DFT results

Pca21-phase Hf0.5Zr0.5O2 doped with 6.25% La and 6.25% Ga (cation-site basis) and containing 3.12% compensating O vacancies (O-site basis), stress-free, one quasi-random Hf14Zr14La2Ga2O62 cell | DFT-LDA (remark: not checked against measurements) | average high-frequency dielectric constant ε∞ 5.25